Simulation summary

SmSF (space group P4/nmm) / r²SCAN / formation energy per atom -3.4 eV/atom
Rb₂CuVS₄ (space group Fddd, orthorhombic) / r2SCAN+rVV10 / formation energy per atom -1.2 eV/atom
Ba3Mg26P6 (space group P4/mmm) / r²SCAN / formation energy per atom -0.4 eV/atom
CaBrCl (space group Pnma) / r2SCAN+rVV10 / formation energy per atom -2.5 eV/atom
full-Heusler ScAu₂Al / r²SCAN / formation energy per atom -0.7 eV/atom
Li₃Sn (space group R3̄m, rhombohedral) / r²SCAN / formation energy per atom -0.4 eV/atom
Cu₃NbSe₂S₂ (space group Cmm2, orthorhombic) / r2SCAN+rVV10 / formation energy per atom -0.6 eV/atom
ThRhSb (space group Pnma, orthorhombic) / r2SCAN+rVV10 / formation energy per atom -1.1 eV/atom